{"compound": "bare Ru(0001)", "system": "reaction AlH3(NMe3) → AlH2(NMe3)* + H* (AlH3(NMe3) = trihydrido(trimethylamine)aluminium), 1.01 nm² cell", "method": "RPBE//r²SCAN+rVV10", "remark": "not checked against measurements", "ΔE, separated reactants → adsorbed products [eV]": -2.93}